{"compound": "amorphous InGaZnO4 cooled from the melt at 270 K/ps", "system": "H atom (neighbours Zn at 1.62 Å (which has 3 O), In at 1.77 Å (5 O); nearest O at 2.37 and 2.52 Å) at interstitial H (charge -1; as H on metal; nearest metals Zn at 1.6 Å, In at 1.8 Å, Ga at 2.5 Å, Zn at 3.0 Å and In at 3.2 Å)", "method": "r2SCAN", "remark": "such values missed their lab check, which had only other elements; a learned potential made the glass; usually not the lowest form at this charge", "quadrupole coupling C_Q of ²H [MHz]": 0.093, "field-gradient asymmetry η": 0.17}